With ωB97M-V/SMD//B3LYP-D4, we obtain for the first transition state in the aqueous oxidation of the Si-Si bond of SiF-Si at a corner of a ten-atom cage cut from silicon and capped with H, as on a (111) face (a cluster model of silicon) by H2O2 (3 further explicit waters, etchant at 1 mol/L, multistep oxidation; at this point: Si-O forms and H transfer) a Wiberg index of the scissile Si–Si bond to the leaving group of 0.93, an IAO-derived charge of the silicon center of 0.74 e, an IAO charge on the leaving Si of 0.18 e and a Wiberg bond index of the forming Si–O bond of 0.32.